DFT results

According to optB86b-vdW, PtTeSe in #156 has an E$_{form}$ of -0.37 eV per atom. According to at 0 K, r2SCAN, BaPbBr$_{3}$Cl in #31 has a max. clamped EO coefficient r$_{ij}$ of 11.50 pm/V, a highest ratio of constant-strain n³r to relative permittivity along the field of 8.14 pm/V and a clamped Pockels figure of merit n³r maximised over direction of 98.2 pm/V. At the r2SCAN, from the Fermi surface level, TiBeSi in #129 shows an average plasma frequency ω$_{p}$ of 3.26 eV. According to HSE06 hybrid DFT, Y$_{2}$(CN$_{2}$)$_{3}$ in #12 has a calculated bandgap of 3.57 eV. At the r2SCAN meta-GGA level, Zn$_{3}$Se$_{2}$Br$_{2}$ in #26 shows an electron effective mass of 0.22 m_0. At the a learned potential, quasi-harmonic to first order, on a structure that the potential relaxed and DFT didn't level, ScPdSn in #190 shows a MLIP-predicted CLTE at T = 300 K, averaged over the three axes of 11.3 ×10⁻⁶ K⁻¹, a MLIP-predicted mean CLTE, 300 K to 1000 K of 11.7 ×10⁻⁶ K⁻¹, a thermodynamic Grüneisen parameter at 300 K computed with a machine-learned interatomic potential of 1.87, a MLIP-predicted isochoric thermal pressure coefficient at 300 K of 3.88 MPa/K, an a-axis CTE at 300 K (MLIP) of 13.7 ×10⁻⁶ K⁻¹ and a linear thermal expansion coefficient along the b axis at 300 K from a machine-learned potential of 13.7 ×10⁻⁶ K⁻¹. According to r2SCAN meta-GGA, CsSbAsF$_{7}$ in #1 has an E$_{form}$ of -2.54 eV per atom. At the PBEsol, for the best-conducting or the mean polarisation level, Ag$_{3}$O$_{2}$ in #71 (wavelength: 633, thickness: 10) shows a lowest plasmon energy for the most conductive or the average polarisation of 4.40 eV. At the r2SCAN meta-GGA level, ScGa in Cmcm (remark: the magnetic order is undecided) shows a total magnetic moment per atom of 0.09 μ_B/atom. According to r2SCAN meta-GGA, Li$_{4}$PdHg$_{2}$Cd in #166 has a G of 15 GPa and an elastic modulus of 41 GPa. According to r2SCAN meta-GGA, LiCa2Al3 in R-3m has an intrinsic resistivity at 300 K of 21.0 micro-ohm cm. At the r2SCAN meta-GGA level, Sc$_{3}$Ru in #121 shows an average volume per atom of 20.7 Å³ per atom.